Computed values

the gas-phase ligand exchange NiCl2 + Al(C2H5)3 → Ni(C2H5)Cl + Al(C2H5)2Cl by ωB97X-D3(BJ) => transition-state entropy at 298 K and 1 bar (relative to the separated reactants, singlet path, step 2 of 2) -186.4 J/(mol K), zero-point contribution to the transition-state enthalpy (relative to the separated reactants, singlet path, step 2 of 2) 9.0 kJ/mol
the gas-phase oxidative addition MoCl4 + GeH4 → MoH(GeH3)Cl4 by ωB97X-D3(BJ) => transition-state entropy at 298 K and 1 bar (relative to the separated reactants, singlet path) -152.3 J/(mol K), zero-point contribution to the transition-state enthalpy (relative to the separated reactants, singlet path) 7.6 kJ/mol